r2SCAN run on MnPd3Pt (Cmcm, No. 63) finished: density of states at the Fermi energy including spin-orbit interaction = 0.90 per eV per atom
r2SCAN run on V4C2P (Cmcm, No. 63) finished: compression modulus = 252 GPa
r2SCAN run on RuRhGaSn (F-43m, No. 216) finished: imaginary dielectric function ε_2 (interband only) at 3 eV = 12, imaginary dielectric function ε_2 (interband only) at 5 eV = 5.1
r2SCAN run on Pd8In2Se (Immm, No. 71) finished: color coordinate L* = 80, CIELAB a* = 0.00, colour coordinate b* = 5, chroma in the CIE L*a*b* colour space = 5
r2SCAN run on Sc3Zn3Ga2 (Cmcm) finished: optical absorption per unit volume of a small spherical particle in water between 400 and 700 nm = 20 μm²/μm³, optical absorption per unit volume of a small spherical particle in water between 700 and 1350 nm = 5.3 μm²/μm³
r2SCAN+rVV10 run on DyScSb (P4/nmm, No. 129) finished: compression modulus = 77 GPa
r2SCAN run on La2Ni3Ga (P63/mmc, No. 194) finished: Fermi-level DOS projected onto La 5d orbitals (per eV per La atom) = 0.66, Fermi-level DOS projected onto La 4f orbitals (per eV per La atom) = 0.074, Fermi-level DOS projected onto Ni 3d orbitals (per eV per Ni atom) = 0.68, Fermi-level DOS projected onto Ga 4s orbitals (per eV per Ga atom) = 0.030, Fermi-level DOS projected onto Ga 4p orbitals (per eV per Ga atom) = 0.78
r2SCAN+rVV10 run on RbAg2VS4 (Ama2) finished: mean atomic volume = 25.4 Å³ per atom
r2SCAN run on Hf3Ni (Pm-3n, No. 223) finished: imaginary dielectric function ε_2 (interband only) at 3 eV = 12, imaginary dielectric function ε_2 (interband only) at 5 eV = 5.5
r2SCAN run on ErNiAl4 (Cmcm) finished: optical absorption per unit volume of a small spherical particle in water between 400 and 700 nm = 12 μm²/μm³, optical absorption per unit volume of a small spherical particle in water between 700 and 1350 nm = 4.6 μm²/μm³
r2SCAN run on CaYRh4Sn2 (P-6m2, No. 187) finished: resistivity–mean free path product along the worst axis = 38.7 ×10⁻¹⁶ Ω m²
r2SCAN run on TaNb2Ru5 (Pbam, No. 55) finished: mean atomic volume = 15.2 Å³ per atom
r2SCAN run on Sr2Ag2F7 (C2/m, No. 12) finished: E above hull = 161 meV atom⁻¹, cohesion energy = 4.14 eV atom⁻¹, mass per unit volume = 3.83 g/cc
r2SCAN+rVV10 run on TlGeBr2Cl (Cm, No. 8) finished: E above hull = 46 meV atom⁻¹, cohesion energy = 2.96 eV atom⁻¹, mass per unit volume = 4.86 g/cc, E_form (SOC) = -0.781 eV atom⁻¹
r2SCAN run on PtTl2 (I4/mcm) finished: density of states at the Fermi energy including spin-orbit interaction = 0.37 per eV per atom
r2SCAN run on CaIrZnAl (Cmc21, No. 36) finished: intraband plasma frequency = 4.26 eV, Fermi-surface rms average of v_F = 5.21 ×10⁵ m/s, figure of merit ρ_0λ = 16.4 ×10⁻¹⁶ Ω m², ω_p,min = 1.93 eV, max. plasma freq. = 5.20 eV, ρλ along the most favorable axis = 11.0 ×10⁻¹⁶ Ω m²